DFT results

r2SCAN meta-GGA predicts that SrPbW2O8 (I-4) has a calculated minimum direct band gap of 4.233 eV.

HSE06 hybrid DFT gives Cs2LiAlH6 (Fm-3m) a calculated minimum direct band gap of 3.610 eV, a reciprocal of the direction-averaged inverse hole effective mass of 0.788 m_e and a 50th-percentile optical transition energy of 8.059 eV.